Computed values

Compound & Symmetry & Functional & Remark & Mixing enthalpy with respect to P4/mmm Sc3Pd2Cu and P4/mmm Sc3Pd2Ag [meV/atom] \\
\hline
Sc6Pd4CuAg & I4/mmm & TM & doubtful: it includes the strain energy of another functional's geometry & 6.952 \\